- gas-phase reaction CoCp(CO)2 + SiF(OSiH3)3 → CoF(CO)2 + Si(OSiH3)3(cyclo[CHCHCHCHCH]), second reactant: a molecular model of a fluoride; surface modeled: silica: ωB97X-D3(BJ) length of the newly formed Co–F bond in the first product 1.80 angstrom, BO_Mayer(Co–F) of the new bond in product 1 0.74, Hirshfeld charge q(Co) in the first product 0.25 e, new Si–C bond length in the second product 1.87 angstrom, Mayer's bond order for the new silicon-carbon bond in the second-listed product 0.98, Hirshfeld (stockholder) charge on the reaction-centre Si of the second product 0.56 e